First-principles data

Q: What does transition-state theory on rev-vdW-DF2//r2SCAN+rVV10 give for the reaction MoO2Cl2 → MoO2Cl* + Cl* at a full inhibitor layer of iodoethane (bound by EtI → C2H5* + I*; 1.7 per nm²), less one molecule per cell, on bare TiN(100) (1.78 nm² cell, gas at 10 Pa) (remark: not checked against measurements; an unconfirmed saddle; its electronic state is in doubt; with estimated vibrations)?
A: The Arrhenius E_a of the reaction from the adsorbed state at 400 °C is 1.29 eV, the log10 of the forward rate constant from the adsorbed state (s⁻¹) at 400 °C is 3.6, the lg(k_rev/s⁻¹), T = 400 °C is 10.3 and the lg(r_f / s⁻¹) per site, reverse reaction excluded, T = 400 °C is 3.5.